First-principles data

formula  symmetry  case  functional  remark  result
4H-SiC  P6$_{3}$mc  C self-interstitial, net spin 2 μB at charge 0 and 1 μB at charge -1, in a metastable form at charge -1  HSE  the spin is unsure; such values missed their lab check  relaxation energy (charge 0, from the geometry of charge -1) 0.36 eV; Huang Rhys factor (charge 0, from the geometry of charge -1) 4.6; effective phonon energy (charge 0, along the 0/-1 configuration coordinate) 70 meV; relaxation energy (charge -1, from the geometry of charge 0) 0.33 eV; Huang Rhys factor (charge -1, from the geometry of charge 0) 4.2; effective phonon energy (charge -1, along the 0/-1 configuration coordinate) 68 meV
O-site F dopant in amorphous InGaZnO (In/Ga/Zn = 2/1/1)  -  charge +1, as a fluoride ion, with F bonded to In at 2.11 Å, In at 2.14 Å, In at 2.65 Å  r²SCAN  a learned potential made the glass  highest harmonic wavenumber of the defect's atoms, with the host held 459 cm-1; Bader charge of that F -0.80 e